Calculated properties

When the (103) InAgSbS₄ surface (Imma) (outermost layer 2 S (out of 3 S), subsurface S) is calculated with r²SCAN, the workfunction is 5.65 eV.
We ran r²SCAN on the (001) surface of Fe2CoAl (Immm) (ending in Fe over Fe) and found that its workfunction is 4.72 eV.
We ran r²SCAN on the (112) Co₂LaAsN surface (Cmcm) (outermost layer Co, subsurface As) and found that its workfunction is 3.42 eV.
We ran r2SCAN+rVV10 on the (001) surface plane of europium aluminum arsenide (Eu₃Al₂As₄) (C2/c) (outermost layer a half-occupied layer of Eu, subsurface Al) and found that its workfunction is 2.81 eV.